Simulation summary

1. Sr4YSc7O16 (Pm): DFT (r2SCAN) shortest Sc–neighbor distance in the first coordination shell 2.069 Å, longest Sc–X distance (X = first-shell neighbor) 2.190 Å